Simulation summary

According to r2SCAN, interstitial F in Ta4N5 in I4/m (most stable site, F next to 6 N and 3 Ta) has a vibrational energy ħω of F in the fixed host (lowest of three modes) of 35 meV, a vibrational energy ħω of F in the fixed host (middle of three modes) of 51 meV and a vibrational energy ħω of F in the fixed host (highest of three modes) of 61 meV.